r²SCAN+rVV10 predicts that Ca₂CuZn (#160) has a bandwidth of hyperbolic dispersion of 0.00 eV and a ⟨ε2^inter⟩ (800–2500 nm) of 20. r2SCAN meta-GGA gives LaPt₂CuGa (#119) a bandwidth of hyperbolic dispersion of 0.00 eV and a ⟨ε2^inter⟩ (800–2500 nm) of 36. r2SCAN meta-GGA gives Mg₆Au₅In (#71) a bandwidth of hyperbolic dispersion of 0.00 eV and a ⟨ε2^inter⟩ (800–2500 nm) of 44. r2SCAN meta-GGA gives AgZn₆Al₅ (#12) a bandwidth of hyperbolic dispersion of 0.00 eV and a ⟨ε2^inter⟩ (800–2500 nm) of 83. r2SCAN meta-GGA gives Nb8W2Mo (C2/m) a bandwidth of hyperbolic dispersion of 0.00 eV and a ⟨ε2^inter⟩ (800–2500 nm) of 42. r2SCAN meta-GGA gives NiZnBi (#11) a bandwidth of hyperbolic dispersion of 0.00 eV and a ⟨ε2^inter⟩ (800–2500 nm) of 47. r²SCAN+rVV10 predicts that Ba₄SbOTe (#63) has a bandwidth of hyperbolic dispersion of 0.00 eV and a ⟨ε2^inter⟩ (800–2500 nm) of 4.9. r2SCAN meta-GGA predicts that Ta6NbMo2 (C2/m) has a bandwidth of hyperbolic dispersion of 0.00 eV and a ⟨ε2^inter⟩ (800–2500 nm) of 44.